Simulation summary

| compound | system | method | shortest S-Cl distance (center to ligand) [Å] | longest S-Cl distance (center to ligand) [Å] | smallest Cl-S-Cl angle [degrees] | largest Cl-S-Cl angle [degrees] |
|---|---|---|---|---|---|---|
| gaseous SCl3 | name: sulfur trichloride | ωB97X-D3(BJ) | 1.991 | 2.154 | 97 | 144 |